First-principles data

r²SCAN-D4//PBE0-D3(BJ) run on the gas-phase reaction SnH3(hmds) → SnH3 + hmds, hmds: bis(trimethylsilyl)amido (remark: not checked against measurements) finished: bond dissociation enthalpy (BDE) at 298 K = 305.1 kJ mol⁻¹
GGA-PBEsol run on Ca-substituted perovskite SrTiO3 (2 Ca on Sr sites per 8 formula units), one quasi-random cell, stress-free, space group Pmm2, pseudocubic axes a ≤ b ≤ c (remark: not checked against measurements; the perovskite cell's tilts and polarity may come from its cation order; omits the quantum motion that keeps real SrTiO3 non-polar; includes local shifts around the defects) finished: mean polar off-centring of titanium along the a axis = 0.000 Å, average b-axis polar displacement of titanium atoms = 0.000 Å, c component of the average Ti polar displacement = 0.111 Å
r²SCAN-D4//ωB97X-D3(BJ) run on gas-phase dissociative electron attachment e⁻ + GaMe(NMe2)2 → GaMe(NMe2) + NMe2⁻ (remark: not checked against measurements) finished: thermodynamic threshold energy at 0 K = 2.51 eV
HSE run on ZnInGaO4 (space group R3m), platinum substitutional on gallium finished: zero-phonon energy for electron capture at a centre of charge +1 = 2.05 eV, lattice relaxation energy for electron capture by the +1 charge state = 1.02 eV, average phonon energy ⟨ħω⟩ for electron trapping at a defect of charge +1 = 73 meV, classical nonradiative multiphonon (NMP) barrier for electron capture in charge state +1 = 0.26 eV, photoluminescence peak energy for radiative recombination of a conduction-band electron with the defect in charge state +1 = 1.04 eV, emission FWHM at 300 K for electron capture in charge state +1 = 0.68 eV
r²SCAN+rVV10 run on polar orthorhombic (Pca21) ZrO2 with Ni on 3.12% of the cation sites and compensating vacancies on 1.56% of the O sites, stress-free, one quasi-random Zr31NiO63 cell (remark: not checked against measurements) finished: unit-cell edge length a = 5.267 Å, b-axis length = 5.057 Å, c-axis length = 5.094 Å
binary-encounter-Bethe (BEB) theory on Hartree-Fock orbitals with an ωB97M-V threshold run on gaseous Pd(CO)3, name: tricarbonylpalladium (remark: not checked against measurements; Hartree-Fock's electronic state may differ from DFT's) finished: k_ion (Maxwellian electrons, kBT = 2 eV) = 3.4e-16 m³/s, k_ion (Maxwellian electrons, kBT = 3 eV) = 2.4e-15 m³/s, k_ion (Maxwellian electrons, kBT = 5 eV) = 1.5e-14 m³/s, k_ion (Maxwellian electrons, kBT = 10 eV) = 7.7e-14 m³/s
HSE06-D3(BJ)//r²SCAN+rVV10 run on amorphous HfO2 with 6.7 OH per nm², reaction O-H* + HfCp2Cl2 → O-Hf(C5H5)Cl2* + CpH (HfCp2Cl2 = dichlorobis(cyclopentadienyl)hafnium), 1.19 nm² cell (remark: r2SCAN+rVV10 missed its lab check on barriers; one patch of a glass that a learned potential made) finished: transition-state energy relative to the adsorbed state = 0.86 eV, ETS relative to the separated reactants = -0.83 eV
LDA run on ZrO2:Dy (6.25 cat%) in the monoclinic P21/c phase with compensating V_O on 1.56% of sites, stress-free, one quasi-random Zr30Dy2O63 cell (remark: not checked against measurements) finished: E − E_Pca2_1 = -29.0 meV per formula unit
rev-vdW-DF2 run on CH2NHC* → CHNHC* + H* on Ir(111) (remark: this method missed its lab check) finished: transition-state energy relative to the adsorbed reactant = 0.77 eV
GGA-PBEsol run on wurtzite AlN with 33.3% La on the cation sublattice, (0001) film at +3% biaxial strain, one quasi-random Al32La16N48 cell, single domain (remark: the same calculation in r2SCAN+rVV10 missed its lab check) finished: clamped-film piezoelectric coefficient d33,f along the film normal = 7.70 pm/V
GGA-PBEsol run on N-doped monoclinic ZrO2 (P21/c) with N on 3.12% of anion sites and charge-compensating vacancies on 1.56% of O sites, clamped to the polar phase's (001) plane at -2% biaxial strain, in its own lowest orientation, Zr32O61N2 cell (remark: not checked against measurements) finished: computed band gap (counting any defect levels) = 3.35 eV
r²SCAN+rVV10 run on a-SiO2 surface, OH coverage 4.1 nm⁻², etch step (*O)3SiF + HF(g) → (*O)2SiF2 + *OH (HF breaking the Si-O back bond), at a site where one Si atom starts bonded to F at 1.58, O at 1.60, O at 1.61, O at 1.63 Å, 1.45 nm² cell (remark: one patch of a glass that a learned potential made; one site of one small amorphous model; the reference surface relaxed to a lower form; the surface is metastable, as it has a lower form) finished: d(Si–F) of the new bond in the product = 1.58 Å, d(O–H) of the new bond in the product = 0.97 Å
binary-encounter-Bethe (BEB) theory on Hartree-Fock orbitals with an ωB97M-V threshold run on gaseous RuH2Cl, name: chlorodihydridoruthenium (remark: not checked against measurements; Hartree-Fock's electronic state may differ from DFT's; a species has a lower, rearranged form) finished: k_ion (Maxwellian electrons, kBT = 2 eV) = 2.7e-16 m³/s, k_ion (Maxwellian electrons, kBT = 3 eV) = 2.2e-15 m³/s, k_ion (Maxwellian electrons, kBT = 5 eV) = 1.4e-14 m³/s, k_ion (Maxwellian electrons, kBT = 10 eV) = 7e-14 m³/s
dielectric-dependent range-separated hybrid r²SCAN run on Ti-for-W substitution in a freestanding 2H-phase WS2 monolayer finished: most stable charge state for EF at midgap = -1 e, upper end of the range of stable charges = 1 e, most negative thermodynamically stable charge = -2 e
LC-ωPBE-D3(BJ)/SMD//B3LYP-D4 run on reaction of CH3C(O)OOH with SiH(GeH3)(SiH3)2 in water to give CH3COOH and SiH(GeH3)(SiH3)(OSiH3), undissociated molecules at 1 mol/L in pure water, no explicit solvent (remark: checked against only a few measurements) finished: Gibbs free energy of reaction at 25 °C = -473.2 kJ mol⁻¹
RPBE run on atom of silicon replacing aluminum at the coincidence interface joining the (111) face of Al3Sc to the (0001) face of titanium, one solute atom per 0.87 nm², matched at 1:4 surface cells, rotated by 0°, Ti strained by -1.6% and -1.6% (remark: not checked against measurements; an idealized interface, with no sites tried inside the Ti; a lower structure may exist; a lower, rearranged form isn't counted) finished: minimum segregation energy over all sites, relative to a substitutional site in bulk Al3Sc (negative if bound) = -0.44 eV
r²SCAN + spin-orbit coupling run on YPd2Si (space group Pnma), r2SCAN structure, axes c < b < a finished: Fermi velocity averaged over the Fermi surface = 3.50 ×10⁵ m/s
HSE06-D3(BJ)//r²SCAN+rVV10 run on fluorinated ZnO(10-10) in the wurtzite structure, 11.9×10¹⁴ F/cm², ligand transfer F* + GaCl3 → Cl* + GaFCl2, which hands Cl to a top Zn atom (originally bonded to 4 F and 1 O), 1.34 nm² cell (remark: not checked against measurements; the surface is metastable, as it has a lower form) finished: adsorption energy E_ads prior to reaction, with negative values for exothermic adsorption = -1.15 eV, energy of reaction from isolated reactants to desorbed products, with the surface in its most stable structure found = -0.27 eV
GGA-PBEsol run on ZrO2 in the tetragonal P42/nmc structure with Y replacing 6.25% of the cations, charge-balanced by vacancies on 1.56% of the O sites, clamped to the polar phase's (001) plane at +1% biaxial strain, in its own lowest orientation, one quasi-random Zr30Y2O63 cell (remark: not checked against measurements) finished: average ion-clamped dielectric constant ε∞ = 5.42
LDA on rescaled PBEsol geometries run on Al3Sc, loosely packed step along the [11-2] direction on the (111) facet, L12 structure, unreconstructed, one layer high, from the vicinal (243) surface with terraces 8.6 Å wide, second lowest-energy edge termination in PBEsol at midway chemical potentials, whose least coordinated atom is Al with 6 neighbours, with 0.33 fewer Sc atoms per period than the crystal and its terraces would have (remark: the same calculation in r2SCAN+rVV10 missed its lab check) finished: step formation energy per period at chemical potentials midway between the elemental limits = 1550 meV, step line energy at the midpoint of the chemical potential range bounded by the pure elements = 156.7 meV/Å, E_step per period (Al-rich, μ_Al = μ of pure Al) = 1218 meV, E_step per period (Sc-rich, μ_Sc = μ of pure Sc) = 1882 meV
r²SCAN with HSE06 band edges + a polaron self-interaction correction run on HfZrO4 (space group P-1), H on O's site, an ordered alloy, on the 2i site with 1 Hf + 2 Zr + 1 O neighbours at a mean 2.20 Å (remark: the carriers may be the host's own; a charge may not be stable; this method missed its lab check on levels) finished: zero-phonon line for hole capture in charge state 0 = 4.78 eV, lattice reorganization energy λ (h⁺ capture, initial q = 0) = 0.74 eV, average phonon energy ⟨ħω⟩ for hole trapping at a defect of charge 0 = 74 meV, lower bound to the Huang-Rhys S factor for hole capture at a centre in charge state 0 = 9.9, classical barrier for nonradiative hole capture in charge state 0 = 5.57 eV, photoluminescence linewidth at 300 K for recombination of a valence-band hole with the defect in charge state 0 = 0.58 eV
r²SCAN+rVV10 run on pristine hexagonal La2O3(0001), reaction La* + Hhfac(g) → La(hfac)* + H* (on O) at a top La atom (originally bonded to 6 O), 1.20 nm² cell (remark: not checked against measurements) finished: ΔE_uptake of the ligand = -2.38 eV
PBE0-D3(BJ)//ωB97X-D3(BJ) run on dissociative attachment process e + GaH(NH2)2 → H⁻ + Ga(NH2)2 in the gas phase (remark: not checked against measurements) finished: thermodynamic threshold energy at 0 K = 2.82 eV
ωB97X-D3(BJ) run on gaseous SnH2F2⁺, doublet, cation of: difluorodihydridotin finished: Hirshfeld charge on Sn = 1.06 e, least positive hydrogen partial atomic charge (Hirshfeld) = 0.08 e, highest q_Hirshfeld among the H atoms = 0.22 e, charge on each fluorine atom by Hirshfeld partitioning = -0.19 e, integrated spin density on the Sn atom (Hirshfeld partitioning) = 0.19, lowest Hirshfeld atomic spin density among the H atoms = 0.03